Computed values

r2SCAN+rVV10 run on monoclinic C14H19NO4 (space group P2_1) finished: C 2p PDOS per atom integrated over occupied states = 2.8, VBM-referenced center of mass of the occupied C 2p partial DOS = -4.14 eV, H 1s PDOS per atom integrated over occupied states = 0.7, VBM-referenced center of mass of the occupied H 1s partial DOS = -4.87 eV, O 2p PDOS per atom integrated over occupied states = 4.7, VBM-referenced center of mass of the occupied O 2p partial DOS = -3.43 eV
r2SCAN meta-GGA run on monoclinic Sr2Ir2Zn3Ga (space group Cm) finished: Ir 5d PDOS per atom integrated over occupied states = 8.6, mean energy of the filled iridium 5d states measured from the Fermi level = -2.29 eV, Zn 3d PDOS per atom integrated over occupied states = 10, mean energy of the filled zinc 3d states measured from the Fermi level = -7.22 eV, Ga 4s PDOS per atom integrated over occupied states = 1.5, mean energy of the filled gallium 4s states measured from the Fermi level = -6.53 eV
r2SCAN meta-GGA run on tetragonal La5ZnGe2 (space group I4/mcm) finished: Ge 4s PDOS per atom integrated over occupied states = 1.3, mean energy of the filled germanium 4s states measured from the Fermi level = -8.06 eV, Ge 4p PDOS per atom integrated over occupied states = 2.8, mean energy of the filled germanium 4p states measured from the Fermi level = -2.02 eV
r2SCAN+U run on monoclinic Cr4OF11 (space group P2) finished: Cr 3d PDOS per atom integrated over occupied states = 3.8, VBM-referenced center of mass of the occupied Cr 3d partial DOS = -2.85 eV, O 2p PDOS per atom integrated over occupied states = 4.6, VBM-referenced center of mass of the occupied O 2p partial DOS = -3.28 eV, F 2p PDOS per atom integrated over occupied states = 5.6, VBM-referenced center of mass of the occupied F 2p partial DOS = -4.36 eV
r2SCAN meta-GGA run on Cs3U2O6(AsO4) (space group C2/c) finished: As 4s PDOS per atom integrated over occupied states = 0.6, VBM-referenced center of mass of the occupied As 4s partial DOS = -8.36 eV, As 4p PDOS per atom integrated over occupied states = 1.2, VBM-referenced center of mass of the occupied As 4p partial DOS = -4.83 eV, O 2p PDOS per atom integrated over occupied states = 4.7, VBM-referenced center of mass of the occupied O 2p partial DOS = -2.13 eV
r2SCAN meta-GGA run on monoclinic Sr5Ge2N6 (space group C2/c) finished: Ge 4s PDOS per atom integrated over occupied states = 0.9, VBM-referenced center of mass of the occupied Ge 4s partial DOS = -9.35 eV, Ge 4p PDOS per atom integrated over occupied states = 1.2, VBM-referenced center of mass of the occupied Ge 4p partial DOS = -3.26 eV, N 2p PDOS per atom integrated over occupied states = 4.6, VBM-referenced center of mass of the occupied N 2p partial DOS = -1.58 eV
r2SCAN meta-GGA run on tetragonal La12AgAl3 (space group P4/mmm) finished: La 5d PDOS per atom integrated over occupied states = 2.3, mean energy of the filled lanthanum 5d states measured from the Fermi level = -1.04 eV, La 4f PDOS per atom integrated over occupied states = 0.1, mean energy of the filled lanthanum 4f states measured from the Fermi level = -0.77 eV, Ag 4d PDOS per atom integrated over occupied states = 9.8, mean energy of the filled silver 4d states measured from the Fermi level = -4.47 eV
r2SCAN+rVV10 run on (HBr)2(Se2Br2) (space group P1) finished: H 1s PDOS per atom integrated over occupied states = 0.6, VBM-referenced center of mass of the occupied H 1s partial DOS = -5.42 eV, Se 4p PDOS per atom integrated over occupied states = 3.9, VBM-referenced center of mass of the occupied Se 4p partial DOS = -3.00 eV, Br 4p PDOS per atom integrated over occupied states = 5.2, VBM-referenced center of mass of the occupied Br 4p partial DOS = -2.23 eV